DFT results

## monoclinic zirconia, defect pair of substitutional C on the O site and substitutional N on the O site, charge +1, on the O site with 3 Zr at 2.05 to 2.16 Å, atom: Zr with 5 O at 2.11 to 2.18 Å, 1 N at 2.15 Å and 1 C at 2.34 Å, 2.2 Å from the defect
r2SCAN results
Zr Bader charge q (ground state): 2.47 e
Δq_Bader(Zr) relative to the pristine bulk: -0.19 e

## one Ru atom on free-standing monolayer 1T-HfS2 with two S vacancies, one in each face and as close as they can be, where it lands, in a periodic sheet of 46 atoms
r²SCAN+rVV10 results
absolute HOMO level on the vacuum scale, atom side: -5.98 eV
LUMO energy relative to the vacuum level on the atom's side: -4.88 eV